Calculated properties

ordered Sn0.75Ge0.25O2 in C2/m / DFT-PBE / CBM effective mass 0.19 m_e
Be2Cd3S5 in R3m / PBE+SOC / CBM effective mass 0.20 m_e